Calculations on Sr2FeBiO6 (P4/mmm) with DFT-PBEsol yield a D(E) averaged from about 0.2 eV below to about 0.2 eV above EF of 0.208 states/eV per atom, a spin polarization P close to the Fermi level of -20.13 % and a largest on-site spin moment of 3.019 Bohr magnetons.

Calculations on a two-dimensional (2D) nanosheet of Nb2Se3S (biaxially strained in plane by +2.25%) with DFT (r2SCAN) yield a D(E) averaged from about 0.2 eV below to about 0.2 eV above EF of 0.729 states/eV per atom.

With SCAN, we obtain for AgCu2Sb (F-43m) (under an applied pressure of 4 GPa) a D(E) averaged from about 0.2 eV below to about 0.2 eV above EF of 0.277 states/eV per atom and an average vF of 6.286 10⁵ m/s.

With DFT (LDA), we obtain for PtNi3AuZn3 (P-4m2) (+1.6% biaxial strain in the (100) plane) (remark: doubtful: the average over energy may be far from the value at the Fermi level itself, and can even change the other way) a D(E) averaged from about 0.2 eV below to about 0.2 eV above EF of 0.679 states/eV per atom.

Calculations on TaMoCo6 (P4/mmm) with DFT-PBEsol yield a D(E) averaged from about 0.2 eV below to about 0.2 eV above EF of 0.958 states/eV per atom.

With TPSS, we obtain for Ni2RuCuAl2 (P-4m2) a D(E) averaged from about 0.2 eV below to about 0.2 eV above EF of 0.821 states/eV per atom.

With DFT-PBEsol, we obtain for MoPdGe (P-62m) a D(E) averaged from about 0.2 eV below to about 0.2 eV above EF of 0.861 states/eV per atom.

With WC, we obtain for La2CoNbS6 (P4/mmm) a D(E) averaged from about 0.2 eV below to about 0.2 eV above EF of 0.618 states/eV per atom and a spin polarization P close to the Fermi level of 14.34 %.

Calculations on B1 HfN (+2.25% isotropic strain within the (001) plane) with PBE+rVV10L yield a D(E) averaged from about 0.2 eV below to about 0.2 eV above EF of 0.318 states/eV per atom, an average vF of 10.32 10⁵ m/s, a strain energy of 22.58 meV atom⁻¹ and an average of the two in-plane principal stresses (tension taken as positive) of 13.20 GPa.

With DFT (r2SCAN), we obtain for NaZn2 (Fd-3m) (under an applied pressure of 2.5 GPa) (remark: doubtful) a D(E) averaged from about 0.2 eV below to about 0.2 eV above EF of 0.297 states/eV per atom.

Calculations on B2 ScRu (-1.5% isotropic strain within the (001) plane) with DFT-PBE yield a D(E) averaged from about 0.2 eV below to about 0.2 eV above EF of 0.934 states/eV per atom, an average vF of 5.059 10⁵ m/s, a strain energy of 6.482 meV atom⁻¹ and an average of the two in-plane principal stresses (tension taken as positive) of -4.066 GPa.

Calculations on InN (P-6m2) with DFT-PBEsol yield a D(E) averaged from about 0.2 eV below to about 0.2 eV above EF of 0.166 states/eV per atom, an average vF of 4.086 10⁵ m/s and a relative energy vs. the wurtzite polymorph of 540.9 meV atom⁻¹.